## Ti5MoCo4 (space group P4/mmm)
DFT-HSE06 results
density of states within about 0.4 eV of the Fermi level: 0.700 states/eV per atom

## AuSnSb (space group R3)
DFT-r2SCAN results
density of states within about 0.4 eV of the Fermi level: 0.436 states/eV per atom

## Pd3PtTe4Se4 (space group Cm, monoclinic)
OFR2 results
density of states within about 0.4 eV of the Fermi level: 0.421 states/eV per atom

## B5N3As2 (space group Cm, monoclinic), Al dopant on a B site (AlB) (site 3 of 5), 20% Al doping
DFT-PBEsol results
density of states within about 0.4 eV of the Fermi level: 0.158 states/eV per atom

## PdCo6 (space group R-3m, rhombohedral)
DFT-r2SCAN results
density of states within about 0.4 eV of the Fermi level: 0.813 states/eV per atom
spin polarisation near the Fermi level: -66.60 %
largest spin moment on one atom: 2.008 μB

## RhRuSrP2 (space group I-4m2, tetragonal)
DFT-HSE06 results
density of states within about 0.4 eV of the Fermi level: 0.255 states/eV per atom

## gamma′-tetracobalt nitride, Cd dopant on a Co site (CdCo) (14-fold site), 3.12% Cd doping
DFT-r2SCAN results
density of states within about 0.4 eV of the Fermi level: 0.764 states/eV per atom
spin polarisation near the Fermi level: -75.24 %
net spin moment of the cell: 51.57 μB
largest spin moment on one atom: 2.164 μB

## Y4CTe2 (space group P-1, triclinic), Si dopant on a C site (SiC), 1-in-5 replacement
HSE12s results
density of states within about 0.4 eV of the Fermi level: 0.511 states/eV per atom

## Co2Ni3Si10 (space group I4/mmm), Al substituting for Si (site 3 of 3), 10% Al
DFT-HSE06 results
density of states within about 0.4 eV of the Fermi level: 0.157 states/eV per atom

## AlAu3Y4 (space group Pmm2, orthorhombic), In dopant on an Au site (InAu) (site 1 of 3), 1-in-12 replacement
DFT-HSE06 results
density of states within about 0.4 eV of the Fermi level: 0.620 states/eV per atom

## Ag3Sr5 (space group Fmmm, orthorhombic)
optB88-vdW results
density of states within about 0.4 eV of the Fermi level: 0.679 states/eV per atom

## HfPtGe (space group P31m)
rev-vdW-DF2 results
remark: doubtful: the cell's symmetry or starting geometry may have kept it from a lower structure
density of states within about 0.4 eV of the Fermi level: 0.391 states/eV per atom